{"formula": "Zn₄BeS₅", "sg": "I4̄m2", "xc": "DFT-PBEsol", "electron effective mass [m_e]": 0.21}
{"formula": "SrRbH₂F", "sg": "P4/mmm", "xc": "r2SCAN-L", "electron effective mass [m_e]": 0.52}
{"formula": "PbSnZnBeP₄", "sg": "I4̄", "xc": "DFT-PBEsol", "remark": "doubtful: the gap is so narrow that the bands may be inverted", "electron effective mass [m_e]": 0.18}
{"formula": "BaSrLu2Se6", "sg": "Cm", "xc": "r2SCAN+D3(BJ)", "remark": "doubtful", "electron effective mass [m_e]": 1.79}
{"formula": "SbAlO₂S", "sg": "P4mm", "xc": "LMBJ", "electron effective mass [m_e]": 0.46}
{"formula": "Ca2CdTe3", "sg": "P-3m1", "xc": "SCAN+rVV10", "electron effective mass [m_e]": 0.37}
{"formula": "CuNa₄RbO₂Se", "sg": "P4/mmm", "xc": "DFT-PBEsol", "electron effective mass [m_e]": 0.56}
{"formula": "Nb₂PbO₆", "sg": "C2/m", "xc": "vdW-DF2", "electron effective mass [m_e]": 1.15}
{"formula": "Li₂TeSeO₆F₂", "sg": "Cm", "xc": "HSE06+D3(BJ)", "electron effective mass [m_e]": 0.85}
{"formula": "AgYO₂", "sg": "C2/m", "xc": "DFT-r2SCAN", "electron effective mass [m_e]": 0.61}
{"formula": "ScCuSnS3", "sg": "P21/m", "xc": "DFT-HSE06", "electron effective mass [m_e]": 0.57}
{"formula": "ZrLu₂O₅", "sg": "C2/c", "xc": "WC", "electron effective mass [m_e]": 1.77}
{"formula": "TiSi₅C₆", "sg": "P3m1", "xc": "mTASK", "electron effective mass [m_e]": 0.53}
{"formula": "Na2Li2Zn2Se3S", "sg": "Cm", "xc": "DFT-PBEsol", "electron effective mass [m_e]": 0.15}
{"formula": "B4P2AsSb", "sg": "P-4m2", "xc": "DFT-PBEsol", "electron effective mass [m_e]": 0.30}
{"formula": "SnZr₂S₂Se₄", "sg": "P3m1", "xc": "HSE06+D3(BJ)", "electron effective mass [m_e]": 0.42}
{"formula": "Ni₂LiIO₆", "sg": "R3", "xc": "DFT-r2SCAN", "electron effective mass [m_e]": 0.60}
{"formula": "Cd₅PbTe₆", "sg": "R3", "xc": "mBJ", "electron effective mass [m_e]": 0.20}
{"formula": "Li2TaBiO6", "sg": "R3", "xc": "r2SCAN+rVV10", "electron effective mass [m_e]": 0.70}
{"formula": "PoGa2S4", "sg": "I4/m", "xc": "DFT-r2SCAN", "electron effective mass [m_e]": 0.39}
{"formula": "LaYMo2N6", "sg": "Pm", "xc": "DFT (LDA)", "electron effective mass [m_e]": 0.81}
{"formula": "GaAgP₂S₆", "sg": "C2", "xc": "rVV10", "electron effective mass [m_e]": 0.30}
{"formula": "RbCd2BO3BrCl", "sg": "R3", "xc": "HISS", "electron effective mass [m_e]": 0.51}
{"formula": "CdZnMgSe₃", "sg": "P2₁", "xc": "DFT-PBEsol", "electron effective mass [m_e]": 0.12}
{"formula": "SnCdLi₂S₃Se", "sg": "Cm", "xc": "DFT-r2SCAN", "electron effective mass [m_e]": 0.25}
{"formula": "AgCd2AlTe4", "sg": "I-42m", "xc": "DFT-PBEsol", "electron effective mass [m_e]": 0.08}
{"formula": "Sn2Pb2S2TeSe", "sg": "Pm", "xc": "rev-vdW-DF2", "electron effective mass [m_e]": 0.22}
{"formula": "FeRbF₆", "sg": "R3̄m", "xc": "DFT-r2SCAN", "remark": "doubtful", "electron effective mass [m_e]": 6.38}
{"formula": "CdZn3SeTe3", "sg": "Amm2", "xc": "r2SCAN+D4", "electron effective mass [m_e]": 0.12}
{"formula": "Sr₂LiPO", "sg": "P4/mmm", "xc": "DFT-r2SCAN", "electron effective mass [m_e]": 0.23}
{"formula": "NaCu2PSe2S2", "sg": "Fmm2", "xc": "DFT-PBEsol", "electron effective mass [m_e]": 0.20}
{"formula": "ordered NaInS₁.₅Te₀.₅", "sg": "C2", "xc": "DFT-r2SCAN", "electron effective mass [m_e]": 0.28}